one As atom replacing one Al atom 2.9 Å under the Al-terminated (100) face of NiAl by rev-vdW-DF2 (remark: this method missed its lab check on pure metals; the clean slab may be magnetic) -> substitution energy (As taken from gaseous AsH3 minus 3/2 H2, Al returned to solid Al) 0.88 eV
V atom occupying an Ta site in amorphous TaC, mean over sites by RPBE on r2SCAN geometries (remark: not checked against measurements; a learned potential made the glass) -> substitution energy (against bulk V and bulk Ta) 0.40 eV
Ge on W's site in amorphous WSi2, mean over sites by PBEsol on r2SCAN geometries (remark: not checked against measurements; a learned potential made the glass) -> substitution energy (against bulk Ge and bulk W) 1.69 eV
Si-terminated C49-TiSi2(021) surface with one Si atom 5.1 Å below it replaced by Ru, axes a < c < b by RPBE on rescaled rev-vdW-DF2 geometries (remark: the same calculation in rev-vdW-DF2 missed its lab check on pure metals; the real surface would probably be partly covered by its own adatoms) -> substitution energy (Ru taken from solid Ru, Si returned to solid Si) 0.70 eV
Mg in place of one Ni atom 5.0 Å below the Ni/Si-terminated NiSi(010) surface, axes b < a < c by RPBE on rescaled rev-vdW-DF2 geometries (remark: the same calculation in rev-vdW-DF2 missed its lab check on pure metals) -> substitution energy (Mg taken from solid Mg, Ni returned to ferromagnetic solid Ni) 2.46 eV
P-for-Ti substitution in amorphous Ru50Ti50, mean over sites by PBEsol on r2SCAN geometries (remark: not checked against measurements; a learned potential made the glass; only 1 site gave a value) -> substitution energy (against bulk P and bulk Ti) -0.83 eV
Au on Ta's site in amorphous Ir45Ta55, mean over sites by PBEsol on r2SCAN geometries (remark: not checked against measurements; a learned potential made the glass; only 2 sites gave a value) -> substitution energy (against bulk Au and bulk Ta) 0.76 eV
H-doped Nb(110) (one substitutional H in the topmost layer), H sits at the side of the vacancy, whose formation is included by RPBE on rescaled rev-vdW-DF2 geometries (remark: the same calculation in rev-vdW-DF2 missed its lab check on pure metals; metastable, as the impurity lies lower away from the site) -> substitution energy (H taken from gaseous ½ H2, Nb returned to solid Nb) 0.63 eV, segregation energy (from the like site 4.6 Å deep, negative if this site is favored) -1.41 eV